[r²SCAN] Ca2BiIO6 [R3] (remark: doubtful: two programs disagree under PBEsol): formation energy per atom = -1.76 eV atom⁻¹
[r²SCAN] ordered Hf1.5Ti0.5Rh [P4mm]: lowest zone-centre optic mode frequency (negative when imaginary) = 63.29 1/cm
[r2SCAN+D3(BJ)] boron monosulfide (BS) [Fmm2], at the lattice parameters of BSe: lowest zone-centre optic mode frequency (negative when imaginary) = 189.7 1/cm
[r2SCAN+SOC] Mo2PSn [Pmn2_1]: DOS within ~0.2 eV of EF = 0.656 states/eV per atom
[r2SCAN+D3(BJ)-ATM] AlB4N5 [I-4m2], at a pressure of 7.5 GPa: V/N = 6.5 Å³/atom
[GGA-PBEsol] BrHSTl2 [P2_1/m], uniaxially strained by -1% along [100]: calculated bandgap energy = 1.48 eV
[vdW-DF3-opt1] HfO4Sr2 [Pbam], -3% equibiaxial strain in (001): calculated minimum vertical band gap = 3.409 eV
[HSE] PbZn4Se2Te3 [R3m]: V/N = 29.7 Å³/atom
[HSE] CdN2W [P6_3mc], at the lattice parameters of ZnWN2 (remark: without LO-TO splitting): maximum zone-center phonon frequency (no LO-TO splitting) = 1023 1/cm
[GGA-PBEsol] AsBi6La3Sb2 [C2/m]: formation energy per atom = -0.62 eV atom⁻¹
[GGA-PBEsol] ordered Sc0.2In0.6Ga0.2N [R3m], -2.25% biaxial strain in (0001), no Poisson relaxation: energy difference ΔE with respect to the unstrained lattice = 16.30 meV atom⁻¹, mean in-plane stress σ∥ (positive = tensile) = -8.450 GPa
[PET-OMAD-S (machine-learned potential)] CdInRh2 [Fm-3m]: formation energy per atom = -0.31 eV atom⁻¹
[BEEF-vdW] AlInSe2 [Cm]: formation energy per atom = -0.62 eV atom⁻¹
[PET-MAD-S 1.6 (machine-learned potential)] half-Heusler NbRhSn, uniaxially strained by -0.75% along [111]: energy difference ΔE with respect to the unstrained lattice = 0.495 meV atom⁻¹, σ (uniaxial, tension positive) = -1.115 GPa
[BEEF-vdW] Al2HfN2 [R-3m]: formation energy per atom = -0.90 eV atom⁻¹
[HSE] K2NiF4-type F4MgRb2, uniaxially strained by +1% along [100]: V/N = 16.6 Å³/atom